DFT results

Task: estimate the rMS-RPBEl result for orthorhombic RhGaS [Pmn21, No. 31] (+2% [010] uniaxial strain).
Answer: computed smallest direct gap 0.563 eV

Q: What does HSE06 give for rhombohedral Zr2TiS3Se3 [R3, No. 146]?
A: The computed smallest direct gap is 1.505 eV.